PBE+D3(BJ) gives a free-standing 2D crystal of Sn2MgO3 (space group C2/m, no. 12) (2 layers) an IP of 4.6 eV.
DFT (PBEsol) gives a Zr-for-Nb substitution in NbTaLi2O6 (space group R3, no. 146) (1 in 4) a cell length a of 5.229 Å, a c of 14.18 Å, an average of the 6 shortest interatomic distances from the doping site of 2.095 Å and a ΔV_atom/V_atom of 1.029 %.
MACE-MPA-0 (machine-learned potential) gives Al2NP (space group R-3m, no. 166) an E_f of -0.5 eV per atom.
DFT (PBEsol) predicts that a vanadium-for-Nb substitution in NbTa2Si6 (space group C222, no. 21) (1 in 4) has a DOS near EF (about ±0.4 eV) of 0.326 states/eV per atom.
PBE+D3(BJ) gives alpha-cristobalite SiO2 (space group P41212, no. 92) (remark: doubtful: it includes the strain energy of another functional's geometry) an E_f of -2.8 eV per atom. Experiment gives it a formation enthalpy of -909 kJ/mol (α-cristobalite, 298 K).
DFT (PBEsol) predicts that a Si-for-P substitution in ordered MoP0.5As1.5 (space group Cm, no. 8) (1 in 6) has a DOS near EF (about ±0.4 eV) of 0.339 states/eV per atom.
hybrid DFT (HSE06) predicts that a P-for-S substitution in beta-NaS (space group P63/mmc, no. 194) (1 in 16) has a calculated largest eigenvalue gap in the neighborhood of the Fermi level of 1.154 eV, a calculated occupied-unoccupied gap of 0.000 eV, a net spin magnetization integrated over the cell of 1 μB and a largest atomic spin magnetic moment of 0.288 μB.
DFT (r2SCAN) predicts that the fcc Ni (001) surface (10.6 Å film) (remark: doubtful) has a magnetization M of 0.8 μ_B/atom.
DFT (r2SCAN) predicts that the neutral Si vacancy (site 1 of 2) in ordered Si0.75Ge0.25O2 (space group Cmmm, no. 65) (24-atom cell) has a net spin magnetization integrated over the cell of 3.969 μB and a largest atomic spin magnetic moment of 0.494 μB.
DFT (PBEsol) predicts that the (11-20) surface of InBNP (space group R3m) (6.8 Å film) has an IP of 4.9 eV.
DFT (PBEsol) predicts that ordered In0.8Al0.2As (space group I-4m2, no. 119) has a single-crystal elastic constant C44 of 37.11 GPa, a VRH Poisson's ratio of 0.292, a Vickers hardness (empirical model) of 4.254 GPa, an aggregate compressional wave velocity VP of 4.259 km s⁻¹, a vt (polycrystal) of 2.310 km s⁻¹ and a Debye temperature from elastic constants of 255.6 K.
PBE+rVV10L predicts that the (10-10) surface of wurtzite AlN (space group P63mc) (5.4 Å film) (remark: doubtful: it includes the strain energy of another functional's geometry) has a specific surface energy of 2.2 J/m2.
PET-OMAD-S (machine-learned potential) predicts that neutral antisite Nb on the Ta sublattice in NbTaN (space group P3m1, no. 156) (27-atom cell, from the pure elements) has an E_f of 0.0 eV.
DFT (r2SCAN) predicts that WSnO5 (space group Pmc21, no. 26) (remark: doubtful) has an effective mass of electrons of 0.44 m0.
DFT (PBEsol) gives a neutral La vacancy in LaPd2Zn (space group P63/mmc) (32-atom cell) a mean radial shift ⟨Δr⟩ of the defect's first neighbours (negative if inward) of -0.072 Å and a largest displacement of a host atom of 0.394 Å.
WC gives the α-PtTi (100) surface (4.6 Å film) a DOS near EF (about ±0.2 eV) of 1.548 states/eV per atom.